Calculations on Zr₃Pt [Cmcm] with r²SCAN yield a reflectance at 450 nm of 57 %, a reflectance at 550 nm of 60 %, a reflectance at 633 nm of 61 % and a reflectance at 650 nm of 61 %. With r²SCAN, we obtain for HfNb3Co8 [P3m1] a computed VBM–CBM gap of 0.0 eV.